Computed values

antipolar orthorhombic (Pbca) ZrO2 with Si on 6.25% of the cation sites, with the dopants filling adjacent cation planes in turn, normal to the polar phase's b axis, stress-free, Zr30Si2O64 cell
functional: r2SCAN+rVV10
mean Bader charge of Si: 3.28 e
mean Bader charge of Zr: 2.69 e
mean Bader charge of O: -1.36 e

Si-doped tetragonal HfO2 (P42/nmc) with 6.25% of the cation sites substituted, clamped to the polar phase's (111) plane at +3% biaxial strain, in its own lowest orientation, one quasi-random Hf30Si2O64 cell
functional: r2SCAN+rVV10
remark: the tetragonal cell is distorted, and is tetragonal only on average
mean Bader charge of Si: 3.31 e
mean Bader charge of Hf: 2.74 e
mean Bader charge of O: -1.39 e